Formula	Space group	Case	Method	Remark	Result
β-Ga2O3	-	N–H complex (N_O–H_i), on the O site with 3 Ga neighbours at a mean 1.87 Å, net spin 1 μB at charge +1 and 0 μB at charge 0, in a metastable form at charge 0	DD-r²SCAN	one charge is never the lowest (negative U); such barriers missed their lab check, and real ones can be far lower	classical electron capture barrier at charge +1 from the configuration coordinate diagram 0.17 eV; Marcus barrier for electron capture in charge state +1 0.17 eV
gas-phase protolysis Ni(EtCp)2 + N2H4 → Ni(NH2NH)(EtCp) + EtCpH	-	EtCpH: 1-ethylcyclopentadiene	PW6B95-D3(BJ)//ωB97X-D3(BJ)	the same calculation in ωB97M-V missed its lab check on activation energies	enthalpy of the singlet transition state relative to the separated reactants at 298 K 138.4 kJ mol⁻¹
MoO2Br2* → MoOBr2* + O* on Si-terminated tetragonal MoSi2(112) with 12.1 O/nm² preadsorbed	-	1.24 nm² cell	RPBE//rev-vdW-DF2	the layer has a lower arrangement that the search missed; the surface itself rearranges; may include a further rebuilding of the surface; any barrier to entering the layer is left out; only an estimate, as no saddle converged	apparent activation energy relative to the gas-phase reactant 0.95 eV
β-Si3N4 (0001) facet functionalized with OH at 6.0/nm² and NH at 6.0/nm²	-	O atom (bonded to C and Al; accepting 2 H bonds from O) of intact adsorbed AlMe2(OiPr), coverage 0.67 per nm²	r²SCAN ΔSCF on r²SCAN+rVV10 geometries	its lab check passed, but had no case like this; the surface is metastable, as it has a lower form	O 1s core-level binding energy (CLBE, from the surface's pre-adsorption vacuum level, aligned to one measured peak) 536.70 eV
ZrB2	P6/mmm, #191	Mg impurity, rich limits set by the pure elements or spontaneous vacancies, ignoring other compounds	optB86b-vdW on r²SCAN geometries	the same calculation in r2SCAN missed its lab check; may not be converged with the cell's size; this route is in doubt	Zr-rich equilibrium activation enthalpy of diffusion via V_Zr, with its most stable site as the zero of energy 10.89 eV; Q (V_Zr mechanism, equilibrium, B-rich, from the most stable site) 7.73 eV
amorphous In-Ga-Zn oxide (In:Ga:Zn = 1:2:1)	-	O atom (bonded to 1 Ga and 3 Zn; 3.98 Å from the defect) at interstitial H (charge +1; as a hydroxyl; nearest metals Zn at 2.2 Å, Zn at 2.6 Å, Ga at 2.7 Å, Ga at 2.8 Å and In at 2.9 Å)	r2SCAN meta-GGA	such values missed their lab check; a learned potential made the glass	electric quadrupole coupling constant C_Q of the O-17 nucleus -3.17 MHz; EFG asymmetry parameter η 0.43
Si dangling bond (backed by two Si and one Ge) with added Cl near the interface of SiO2 on Si0.5Ge0.5(001) strained to Si	-	0.8 Å into the Si0.5Ge0.5 from interface 2	r2SCAN meta-GGA	one site in one model; the site was built around H, so may be tight; a lower structure may be missing; not checked against measurements	passivation reaction energy Er (products minus reactants) using Cl2 molecules as the reference, with the Fermi level halfway between the Si0.5Ge0.5 band edges -2.15 eV; passivation energy ΔE_pass with HCl as precursor and 1/2 H2 as by-product (negative = exothermic), EF at midgap of Si0.5Ge0.5 -1.18 eV
ZnF2 (110)	-	reaction Zn* + 2 F* + 2 THF(g) → Zn vacancy + ZnF2(THF)2(g) at a top Zn atom (originally bonded to 5 F), 1.65 nm² cell	ωB97M-V//r²SCAN+rVV10	not checked against measurements	overall reaction energy per removed atom 2.19 eV
ZrC	Fm-3m, #225	boron trapped by the zirconium vacancy, B next to 4 C, host C displaced off the lattice sites, including the vacancy's formation, B taken from B2H6 with release of H2, removed Zr referred to the pure element	r²SCAN+rVV10 on rescaled r²SCAN geometries	not checked against measurements	heat of solution without zero-point correction 6.74 eV; solution energy with zero-point vibrational energy (ZPVE) evaluated at the r2SCAN level 6.38 eV
interstitial H atom near the interface of a Si3N4 layer on Si(111)	-	0.6 Å into the amorphous Si3N4 from interface 1, bonded to 1 N at charge +1, bonded to 1 Si at charge -1, Fermi level at the VBM of Si, against H2 molecules	r2SCAN meta-GGA	one site in one model; not checked against measurements	ΔEf, charge state +1 -0.08 eV; ΔEf, charge state -1 1.47 eV
BAs	F-43m	under a constant hydrostatic tension of 2 GPa, in tension along [100], other stresses relaxed, stress and strain counted from the hydrostatic state	r2SCAN meta-GGA	-	minimum eigenvalue of the acoustic tensor at 27.5% tensile strain 3.4 GPa
alpha-Al2O3	-	C–Ga complex (C_Al–Ga_Al), charge +3, spin 1, about C1 symmetry, nucleus: O with 4 Al at 1.87 to 2.07 Å, 2.44 Å from the atom with the most spin	r²SCAN on HSE06 geometries	-	net unpaired spin inside the atomic Voronoi polyhedron 0.184 electrons